r²SCAN run on ScBiRu2O6 [R3], Mg on the Sc site, 1 in every 4 substituted finished: substitution energy = 2.6 eV